Simulation summary

compound; symmetry; theory; remark; bulk modulus [GPa]; experimental value
Pt3 Ru5; C2, monoclinic; MACE-MPA-0 (machine-learned potential); -; 313; -
Hg1 Te2 Zn1; P4̄m2, tetragonal; MACE-MPA-0 (machine-learned potential); -; 38; -
Bi1 Na4 Sb3 Se8; R3̄m, rhombohedral; MACE-MPA-0 (machine-learned potential); -; 35; -
C3 Ge5; P4̄3m, cubic; PET-OMat-S (machine-learned potential); -; 125; -
Ge2 Se1 Sn1 Te2; Cm, monoclinic; PET-OMat-S (machine-learned potential); -; 29; -
Co2 Pd1 Pt1; Pmmm, orthorhombic; PET-OMat-S (machine-learned potential); -; 149; -
Br1 Cl1 Cs2 O6; Cm, monoclinic; MACE-MPA-0 (machine-learned potential); -; 12; -
Zr2SnPtS8; C2/m; GFN1-xTB (tight binding); doubtful: it relaxed to a cell whose proportions differ from the given one's by over 8%; 52; -
rock-salt InN; Fm3̄m, cubic; PET-OMAD-S (machine-learned potential); -; 172; bulk modulus 170 GPa (rocksalt)
Mo1 N2 Nb1; P3m1, trigonal; PET-OMat-S (machine-learned potential); -; 328; -
Mo1 O11 Ta2 W1; R3m, rhombohedral; PBE+D3(BJ); -; 50; -
InGaSe2; P-3m1; PET-MAD-S 1.6+D3(BJ) (machine-learned potential); -; 31; -
zinc-blende SiGe; F4̄3m, cubic; DFT (PBE); -; 74; -
Cd1 I4 Mg1; C2/m, monoclinic; PET-OMat-S+D3(BJ) (machine-learned potential); -; 19; -
Au1 K3 O1; Pm3̄m, cubic; DFT (PBEsol); -; 21; -
Al1 As1 Ga1 Sb1; I2₁2₁2₁, orthorhombic; DFT (PBEsol); -; 61; -
C2 Nb1 Ta1; P4/mmm, tetragonal; DFT (PBEsol); -; 333; -
Mg1 Se1 Te4 Zn4; Imm2, orthorhombic; PET-OMat-S (machine-learned potential); -; 42; -
In5Al3P7As; Cm; SevenNet-0 (machine-learned potential); -; 64; -
Lu3ScAu4Sn4; P-43m; DFT (PBE); -; 86; -
Mg6ZnCdS8; P-1; MACE-MPA-0 (machine-learned potential); -; 71; -
Ag4 B3 C1; P6̄m2, hexagonal; SevenNet-0 (machine-learned potential); -; 111; -
Al1 As1 Pt2 Ti2; Pmn2₁, orthorhombic; PET-OMAD-S (machine-learned potential); -; 166; -
Pt2GeSi; Pmn21; MACE-MPA-0 (machine-learned potential); -; 171; -